{"formula": "LaY₂Si₂Te", "sg": "Pmmn", "xc": "DFT (r2SCAN)", "density [g/cm3]": 5.34, "cohesive energy [eV/atom]": 5.06, "density of states at the Fermi level [per eV per atom]": 0.534}
{"formula": "ilmenite-type AgSbO₃", "xc": "DFT (r2SCAN)", "density [g/cm3]": 6.69, "signed distance to the hull of all other phases (positive above) [meV atom⁻¹]": 23}
{"formula": "Cs₂HfO₂(O₂)", "sg": "C2/c", "xc": "DFT (r2SCAN)", "density [g/cm3]": 6.06, "cohesive energy [eV/atom]": 5.07}
{"formula": "MgCdZnF₆", "sg": "P4₂nm", "xc": "DFT (r2SCAN)", "density [g/cm3]": 4.68, "signed distance to the hull of all other phases (positive above) [meV atom⁻¹]": 29, "cohesive energy [eV/atom]": 4.00}
{"formula": "GeF₂", "sg": "P2₁2₁2₁", "experiment": "density 3.64 g/cm³ (orthorhombic, 298 K), cohesive energy 4.19 eV per atom (heats of formation)", "xc": "r2SCAN+rVV10", "density [g/cm3]": 4.02, "signed distance to the hull of all other phases (positive above) [meV atom⁻¹]": 21, "cohesive energy [eV/atom]": 4.15}
{"formula": "Ti₂TaNb₂O₇(PO₄)₃", "sg": "P1", "xc": "DFT (r2SCAN)", "density [g/cm3]": 4.60, "signed distance to the hull of all other phases (positive above) [meV atom⁻¹]": 43, "cohesive energy [eV/atom]": 6.32}
{"formula": "HoGa₃", "sg": "Pm3̄m", "experiment": "HoGa3 (δ, β-PuAl3 type, P63/mmc): density 8.26 g/cm³ (X-ray diffraction)", "xc": "hybrid DFT (HSE06)", "density [g/cm3]": 8.19, "signed distance to the hull of all other phases (positive above) [meV atom⁻¹]": 16}
{"formula": "CsPa₃O₈", "sg": "Cmcm", "xc": "r2SCAN+rVV10", "density [g/cm3]": 6.46, "signed distance to the hull of all other phases (positive above) [meV atom⁻¹]": 201, "cohesive energy [eV/atom]": 7.15}
{"formula": "NaSr₄SnSe₂S₂", "sg": "Pmmn", "xc": "DFT (r2SCAN)", "density [g/cm3]": 4.00, "signed distance to the hull of all other phases (positive above) [meV atom⁻¹]": 42, "cohesive energy [eV/atom]": 4.20}
{"formula": "Hf₆Pd₁₆Si₇", "sg": "Fm3̄m", "xc": "DFT (r2SCAN)", "density [g/cm3]": 11.10, "signed distance to the hull of all other phases (positive above) [meV atom⁻¹]": 65, "cohesive energy [eV/atom]": 5.51, "density of states at the Fermi level [per eV per atom]": 0.41}
{"formula": "In₄Se₃", "sg": "Pnnm", "xc": "r2SCAN+rVV10", "density [g/cm3]": 5.95, "signed distance to the hull of all other phases (positive above) [meV atom⁻¹]": 8, "cohesive energy [eV/atom]": 3.21}
{"formula": "Ag₂PbSe₃", "sg": "Cc", "xc": "DFT (r2SCAN)", "density [g/cm3]": 6.34, "signed distance to the hull of all other phases (positive above) [meV atom⁻¹]": 111, "cohesive energy [eV/atom]": 2.88}
{"formula": "Sr₁₆PdZr₇O₃₂", "sg": "P2/m", "case": "treated as non-magnetic", "xc": "r2SCAN0", "density [g/cm3]": 5.26}
{"formula": "Sc₈Ta₈N₁₆H", "sg": "P6̄m2", "case": "treated as non-magnetic", "xc": "DFT (r2SCAN)", "density [g/cm3]": 9.75, "cohesive energy [eV/atom]": 7.06, "density of states at the Fermi level [per eV per atom]": 0.182}
{"formula": "Cu₂SiO₃", "sg": "P222₁", "xc": "DFT (r2SCAN)", "density [g/cm3]": 3.49, "signed distance to the hull of all other phases (positive above) [meV atom⁻¹]": 135, "cohesive energy [eV/atom]": 5.13}
{"formula": "NdMg₂P₂", "sg": "P3̄m1", "xc": "DFT (r2SCAN)", "density [g/cm3]": 3.92, "signed distance to the hull of all other phases (positive above) [meV atom⁻¹]": 13, "density of states at the Fermi level [per eV per atom]": 0.27}